Computed values

r²SCAN gives Cu₄ZrSc₂Ge₄ (No. 71) a Sc-site Vzz of 1.26 ×10²¹ V/m², an EFG asymmetry parameter η at the Sc site of 0.07, an absolute value of eQV_zz/h at the scandium nucleus of 6.70 MHz, a frequency of the uppermost Sc NQR line of 1.44 MHz, a Zr-site Vzz of 2.71 ×10²¹ V/m² and an EFG asymmetry parameter η at the Zr site of 0.30. r²SCAN+rVV10 gives Sb₄PTe₇ (No. 164) a real relative permittivity (n² − k²) at 633 nm of -20 and an imaginary permittivity ε″ at 633 nm of 46. r²SCAN predicts that B₂O₃ (No. 19) has a C11 of 438 GPa, a C12 of 53.1 GPa, a C13 of 25.9 GPa, a C22 of 508 GPa, a C23 of 83.4 GPa and a C33 of 352 GPa. r²SCAN predicts that Ga₂Ir₂MgY (No. 164) has an average Bader volume of Y of 15.5 Å3, an average Bader volume of Mg of 5.2 Å3, an average Bader volume of Ir of 26.9 Å3 and an average Bader volume of Ga of 15.6 Å3.